Computed values

Ru2Ca in Cmcm was studied in r2SCAN, where its mean Bader charge on calcium atoms equals 1.30 e and its mean Bader charge on ruthenium atoms equals -0.65 e. Within r2SCAN+rVV10, NbAg2KBr8 in P-1 is found to have a mean Bader charge on potassium atoms of 0.85 e, a mean Bader charge on silver atoms of 0.51 e, a mean Bader charge on niobium atoms of 2.13 e and a mean Bader charge on bromine atoms of -0.50 e. Within r2SCAN+rVV10, cubic vacancy-ordered double perovskite rubidium hexaiodostannate is found to have a mean Bader charge on rubidium atoms of 0.87 e, a mean Bader charge on tin atoms of 1.34 e and a mean Bader charge on iodine atoms of -0.51 e. Within r2SCAN, Fe6HfGe6 in Immm is found to have a mean Bader charge on hafnium atoms of 1.57 e, a mean Bader charge on iron atoms of 0.15 e and a mean Bader charge on germanium atoms of -0.42 e. Within r2SCAN+rVV10, CeSr3Na2S6 in C2/m is found to have a mean Bader charge on sodium atoms of 0.86 e, a mean Bader charge on strontium atoms of 1.51 e, a mean Bader charge on cerium atoms of 1.99 e and a mean Bader charge on sulfur atoms of -1.37 e. Pt4Pd3Ru in I4/mmm was studied in r2SCAN, where its mean Bader charge on ruthenium atoms equals 0.57 e, its mean Bader charge on palladium atoms equals 0.09 e and its mean Bader charge on platinum atoms equals -0.21 e. Within r2SCAN+rVV10, MnAs2Se4 in C2/m is found to have a mean Bader charge on manganese atoms of 1.16 e, a mean Bader charge on arsenic atoms of 0.61 e and a mean Bader charge on selenium atoms of -0.60 e. ordered Hf0.4Zr0.6 in C2/c was studied in r2SCAN, where its mean Bader charge on hafnium atoms equals -0.50 e and its mean Bader charge on zirconium atoms equals 0.33 e. Within r2SCAN, CrBaIO6 in P312 is found to have a mean Bader charge on barium atoms of 1.72 e, a mean Bader charge on chromium atoms of 1.88 e, a mean Bader charge on iodine atoms of 3.57 e and a mean Bader charge on oxygen atoms of -1.19 e. Within r2SCAN, Zr3GeP in Cmcm is found to have a mean Bader charge on zirconium atoms of 1.29 e, a mean Bader charge on germanium atoms of -1.83 e and a mean Bader charge on phosphorus atoms of -2.05 e. ULi2KCl6 in C2/c was studied in r2SCAN+U, where its mean Bader charge on potassium atoms equals 0.87 e, its mean Bader charge on lithium atoms equals 0.91 e, its mean Bader charge on uranium atoms equals 2.14 e and its mean Bader charge on chlorine atoms equals -0.80 e. NbTl2CsO4 in Pmn2_1 was studied in r2SCAN+rVV10, where its mean Bader charge on cesium atoms equals 0.85 e, its mean Bader charge on thallium atoms equals 0.70 e, its mean Bader charge on niobium atoms equals 2.62 e and its mean Bader charge on oxygen atoms equals -1.22 e. W2EuTlO8 in C2/c was studied in r2SCAN, where its mean Bader charge on thallium atoms equals 0.86 e, its mean Bader charge on europium atoms equals 2.22 e, its mean Bader charge on tungsten atoms equals 3.07 e and its mean Bader charge on oxygen atoms equals -1.15 e. Within r2SCAN, AuPdGe2 in P-3m1 is found to have a mean Bader charge on palladium atoms of -0.35 e, a mean Bader charge on gold atoms of -0.52 e and a mean Bader charge on germanium atoms of 0.43 e. Au5Cu2La5 in C2/m was studied in r2SCAN, where its mean Bader charge on lanthanum atoms equals 1.52 e, its mean Bader charge on copper atoms equals -0.42 e and its mean Bader charge on gold atoms equals -1.35 e. Within r2SCAN, La2Pt5Ge in Cm is found to have a mean Bader charge on lanthanum atoms of 1.69 e, a mean Bader charge on platinum atoms of -0.77 e and a mean Bader charge on germanium atoms of 0.47 e. VMnAsO6 in P-31c was studied in r2SCAN+U, where its mean Bader charge on manganese atoms equals 1.67 e, its mean Bader charge on vanadium atoms equals 2.38 e, its mean Bader charge on arsenic atoms equals 2.90 e and its mean Bader charge on oxygen atoms equals -1.16 e. Ba2CaPd4Ge3 in P-4m2 was studied in r2SCAN, where its mean Bader charge on barium atoms equals 1.24 e, its mean Bader charge on calcium atoms equals 1.30 e, its mean Bader charge on palladium atoms equals -0.74 e and its mean Bader charge on germanium atoms equals -0.28 e. Within r2SCAN, In4Ni15V in P4/mmm is found to have a mean Bader charge on vanadium atoms of 1.16 e, a mean Bader charge on nickel atoms of -0.22 e and a mean Bader charge on indium atoms of 0.54 e. CuIr2MgSc4 in R-3m was studied in r2SCAN, where its mean Bader charge on scandium atoms equals 1.51 e, its mean Bader charge on magnesium atoms equals 1.38 e, its mean Bader charge on iridium atoms equals -3.23 e and its mean Bader charge on copper atoms equals -0.96 e. Within r2SCAN, barium hafnium sulfide in R-3c is found to have a mean Bader charge on barium atoms of 1.55 e, a mean Bader charge on hafnium atoms of 2.27 e and a mean Bader charge on sulfur atoms of -1.27 e. silver hexafluoroantimonate(V) in Fm-3m was studied in r2SCAN, where its mean Bader charge on silver atoms equals 0.92 e, its mean Bader charge on antimony atoms equals 3.39 e and its mean Bader charge on fluorine atoms equals -0.72 e. Within r2SCAN+rVV10, Nb3K2Cl9 in C2/m is found to have a mean Bader charge on potassium atoms of 0.87 e, a mean Bader charge on niobium atoms of 1.39 e and a mean Bader charge on chlorine atoms of -0.66 e. Within r2SCAN, AuPdLa in Cmcm is found to have a mean Bader charge on lanthanum atoms of 1.58 e, a mean Bader charge on palladium atoms of -0.86 e and a mean Bader charge on gold atoms of -0.73 e. TiFeBi2O6 in Pm was studied in r2SCAN+U, where its mean Bader charge on bismuth atoms equals 1.93 e, its mean Bader charge on iron atoms equals 1.45 e, its mean Bader charge on titanium atoms equals 2.30 e and its mean Bader charge on oxygen atoms equals -1.27 e. Within r2SCAN, IrAgCl2F4 in C2/m is found to have a mean Bader charge on silver atoms of 0.88 e, a mean Bader charge on iridium atoms of 2.07 e, a mean Bader charge on chlorine atoms of -0.30 e and a mean Bader charge on fluorine atoms of -0.59 e. InMg in C2/m was studied in r2SCAN, where its mean Bader charge on magnesium atoms equals 1.41 e and its mean Bader charge on indium atoms equals -1.41 e. CsKOHI in P2_1/m was studied in r2SCAN+rVV10, where its mean Bader charge on cesium atoms equals 0.81 e, its mean Bader charge on potassium atoms equals 0.84 e, its mean Bader charge on oxygen atoms equals -1.34 e, its mean Bader charge on hydrogen atoms equals 0.50 e and its mean Bader charge on iodine atoms equals -0.80 e. Within r2SCAN, Au2Ca5N4 in P4/ncc is found to have a mean Bader charge on calcium atoms of 1.44 e, a mean Bader charge on gold atoms of -0.26 e and a mean Bader charge on nitrogen atoms of -1.67 e. Within r2SCAN+rVV10, La2BaTe4 in Pnma is found to have a mean Bader charge on barium atoms of 1.42 e, a mean Bader charge on lanthanum atoms of 1.74 e and a mean Bader charge on tellurium atoms of -1.22 e. Zr6Ge2B in P-62m was studied in r2SCAN, where its mean Bader charge on zirconium atoms equals 0.98 e, its mean Bader charge on germanium atoms equals -1.89 e and its mean Bader charge on boron atoms equals -2.08 e. Within r2SCAN, InAu4Sr in F-43m is found to have a mean Bader charge on strontium atoms of 1.42 e, a mean Bader charge on gold atoms of -0.44 e and a mean Bader charge on indium atoms of 0.34 e.